First-principles data

- W2TeO9 [Cmmm]: PBEsol (remark: doubtful) hole mass (harmonic mean over directions) 1.673 m_e
- Rb$_2$Se$_3$ [Cmc2$_1$], -2.25% uniaxial deformation along [010], cell otherwise fixed: vdW-DF-C09 hole mass (harmonic mean over directions) 1.054 m_e, energy relative to the unstrained cell 1.666 meV/atom, uniaxial stress, positive in tension -0.767 GPa